In the lab, ZnSe (F-43m) shows a formation enthalpy of -38 kcal/mol (298 K). According to r2SCAN+rVV10, zinc-blende ZnSe (space group F-43m) has a formation energy from the elements of -0.83 eV atom⁻¹. According to vdW-DF-cx, HfSeS (space group R3m, rhombohedral) has a formation energy from the elements of -1.47 eV atom⁻¹. At the r2SCAN+rVV10 level, Li3Ca2Rh9As7 (space group P-6) shows a formation energy from the elements of -0.77 eV atom⁻¹. According to r2SCAN, HfTa<sub>2</sub>O<sub>7</sub> (space group Pnna, orthorhombic) has a formation energy from the elements of -3.27 eV atom⁻¹. At the r2SCAN+rVV10 level, Pt<sub>2</sub>Sn (space group P4/mmm, tetragonal) shows a formation energy from the elements of -0.24 eV atom⁻¹. At the r2SCAN level, SrPt<sub>4</sub>P<sub>6</sub> (space group C2/m, monoclinic) shows a formation energy from the elements of -0.90 eV atom⁻¹. At the r2SCAN+U level, SrY<sub>5</sub>V<sub>6</sub>O<sub>24</sub> (space group I-4m2, tetragonal) shows a formation energy from the elements of -3.08 eV atom⁻¹. At the r2SCAN+rVV10 level, LiVO3·H2O (space group P21/m) shows a formation energy from the elements of -1.99 eV atom⁻¹. According to r2SCAN+rVV10, CaY<sub>7</sub>Ge<sub>8</sub>Te<sub>24</sub> (space group R3, rhombohedral) has a formation energy from the elements of -0.84 eV atom⁻¹. At the r2SCAN level, GaCuLa4As2F2 (space group P-6m2, hexagonal) shows a formation energy from the elements of -2.07 eV atom⁻¹. According to r2SCAN+rVV10, Ta<sub>3</sub>MoGa<sub>2</sub>C<sub>3</sub> (space group R3m, rhombohedral) has a formation energy from the elements of -0.51 eV atom⁻¹. At the r2SCAN+rVV10 level, Sc<sub>3</sub>Ge<sub>2</sub>Sb (space group Pmmn, orthorhombic) shows a formation energy from the elements of -0.94 eV atom⁻¹.